Computed values

Within PBEsol on rescaled r2SCAN geometries, F bound to the C vacancy in AlCTa2 in P6_3/mmc (F in a C vacancy surrounded by 3 Ta and 3 Al, vacancy creation included, F supplied from F2 gas, removed C to pure C) (remark: not checked against measurements; a site further from the vacancy may bind it more) is found to have a solution energy without ZPE correction of 0.88 eV and an energy of solution corrected for zero-point vibrations using r2SCAN frequencies of 0.92 eV.
Within PBEsol on r2SCAN geometries, Ca on Ta's site in TaN in P-6m2 (remark: not checked against measurements; a structure wasn't relaxed in its final electronic state) is found to have a solution energy of Ca relative to bulk Ca and bulk Ta of 2.78 eV.
an extra Ga atom in amorphous Ta2O5 (charge +3, Fermi level at mid-gap, mean over cells' lowest sites) was studied in DD-PBE0 on r2SCAN geometries (remark: not checked against measurements; a learned potential made the glass), where its E_sol (ref. free Ga atom) equals -5.58 eV.
One N2 molecule in non-crystalline MgSiO3 (lowest-energy site in one cell, centered 2.5 Å from the nearest atom of the pristine glass, shortest contact N–Mg 2.44 Å) was studied in r2SCAN on r2SCAN+rVV10 geometries (remark: not checked against measurements; a learned potential made the glass; bonds of the glass change), where its solution energy (relative to the free gas, negative if bound) equals 0.32 eV.
Substitutional cadmium (Cd_{Nb}) in Nb in Im-3m was studied in optB86b-vdW on r2SCAN geometries (remark: not checked against measurements), where its Cd defect formation energy (reference: elemental bulk Cd) equals 0.36 eV.
Within PBEsol on r2SCAN geometries, Y on Ni's site in NiSi2 in Fm-3m (rich limits set by the pure elements or spontaneous vacancies, ignoring other compounds) (remark: not checked against measurements) is found to have a dissolution energy of Y from bulk Y (Ni-rich) of 4.47 eV and a dissolution energy of Y from bulk Y (Si-rich) of 3.11 eV.
Within RPBE on rescaled r2SCAN geometries, interstitial C in Ti2AlN in P63/mmc (most stable site, C takes a site of N and pushes that atom out, C next to 6 Ti, host N displaced off the lattice sites, C taken from CH4 with release of H2) (remark: not checked against measurements; the lowest interstitial has a host atom off its site, which may take a high barrier to reach; in the undisturbed crystal it would dissolve less, bind to vacancies more strongly and perhaps move faster) is found to have a solution energy without ZPE correction of 1.89 eV and an energy of solution corrected for zero-point vibrations using r2SCAN frequencies of 1.36 eV.
Interstitial gallium (Ga_{i}) in B2Zr in P6/mmm was studied in DFT (r2SCAN) (remark: not checked against measurements; may not be converged with the cell's size; it pushes an atom of B off its site), where its Ga defect formation energy (reference: elemental bulk Ga) equals 7.86 eV.
Within PBEsol on r2SCAN geometries, a calcium-on-titanium substitution (Ca_{Ti}) in B2Ti in P6/mmm (chemical-potential range limited by precipitation of the pure elements or by vacancies forming spontaneously, without other compounds as competing phases) (remark: not checked against measurements; may not be converged with the cell's size) is found to have a dissolution energy of Ca from bulk Ca (Ti-rich) of 4.09 eV and a dissolution energy of Ca from bulk Ca (B-rich) of 0.70 eV.
Within DD-PBE0 on r2SCAN geometries, interstitial Sn in amorphous La2O3 (q = +1, EF = Eg/2 above the VBM, average of the lowest-energy sites of all cells) (remark: not checked against measurements; a learned potential made the glass; charge or spin leaves the guest in some cells; the glass settled further in some cells; this method may prefer other sites) is found to have an E_sol (ref. free Sn atom) of -2.45 eV.
Within HSE06 on r2SCAN geometries, interstitial W in amorphous LaAlO3 (q = +4, EF = Eg/2 above the VBM, average of the lowest-energy sites of all cells) (remark: not checked against measurements; a learned potential made the glass) is found to have an E_sol (ref. free W atom) of -6.59 eV.
Within DFT (r2SCAN), interstitial Be in Ta5N6 in P63/mcm (remark: not checked against measurements; the ideal crystal is unstable in this method) is found to have a Be defect formation energy (reference: elemental bulk Be) of 1.10 eV.